Simulation summary

compound & space group & theory & computed E_g^dir [eV] \\
\hline
BaSnZr₂O₆ & Pmm2 & HSE06@PBE & 4.209 \\